Calculated properties

subsurface B interstitial at the Ru(10-15) stepped surface, B coverage of 1.0 atoms/nm², most favorable site at most 2.15 Å beneath the surface / RPBE on rescaled rev-vdW-DF2 geometries (remark: the same calculation in rev-vdW-DF2 missed its lab check on pure metals) / absorption energy (B taken from gaseous BH3 minus 3/2 H2, negative if exothermic): -0.69 eV / energy relative to B on the surface: 0.91 eV
interstitial fluorine just below the tungsten (100) surface, F coverage of 1.2 atoms/nm², most favorable site at most 2.15 Å beneath the surface / BEEF-vdW on rescaled rev-vdW-DF2 geometries (remark: the same calculation in rev-vdW-DF2 missed its lab check on pure metals) / absorption energy (F taken from gaseous HF minus ½ H2, negative if exothermic): 4.96 eV / energy relative to F on the surface: 6.76 eV